Simulation summary

DFT (PBEsol) run on AgCoP (F-43m) finished: magnetic moment per atom = 0.06 μB per atom
r2SCAN meta-GGA run on L10 NiPd (P4/mmm) finished: magnetic moment per atom = 0.61 μB per atom
PBEsol+SOC run on MoTeS4 (P2/m) finished: magnetic moment per atom = 0.33 μB per atom
r2SCAN meta-GGA run on CrGeF6 (P-1), lattice parameters set to CuGeF6 values finished: magnetic moment per atom = 0.50 μB per atom